According to r2SCAN+SOC, electrons in tetragonal SrHfO3 [I4/mcm] has a largest ratio of power factor to scattering time at 300 K of 7.6 ×10¹⁰ W/(m K² s), a largest ratio of power factor to scattering time at 600 K of 26 ×10¹⁰ W/(m K² s) and a largest ratio of power factor to scattering time at 900 K of 53 ×10¹⁰ W/(m K² s).
At the r2SCAN+rVV10 and HSE06 level, Cu2(OH)3Cl [#11] shows a low-frequency dielectric constant of 6.9.
At the DFT (r2SCAN) level, ilmenite-type ZnTiO3 (T = 300 K) shows an a-axis lattice thermal conductivity of 6.5 W/m·K, a lattice thermal conductivity along the b axis of 6.5 W/m·K and a c-axis phonon thermal conductivity kph of 5.3 W/m·K.
According to DFT (r2SCAN), BiRh3O6 [#65] (T = 300 K) (remark: metallic, and in good metals electrons carry most of the heat; the lattice part leaves out scattering by electrons, so may be too high) has a κL along a in a single 100 nm grain of 8.2 W/m·K, a b-axis lattice thermal conductivity of a single 100 nm grain of 8.2 W/m·K and a phonon thermal conductivity in the c direction inside one 100 nm grain of 11 W/m·K.